Computed values

r2SCAN meta-GGA predicts that GdReN3 [P63/mmc] has a ΔHf of -0.6 eV/atom.

r2SCAN meta-GGA gives InGa2AlSb4 [I-4] a ΔHf of -0.2 eV/atom.